First-principles data

Mo at the Σ7 (0001) twist grain boundary in hcp Ru, one solute atom per 1.33 nm²
functional: RPBE
remark: the same calculation in r2SCAN missed its lab check
energy change on moving the solute from a substitutional site in bulk Ru to the most stable segregation site: -0.12 eV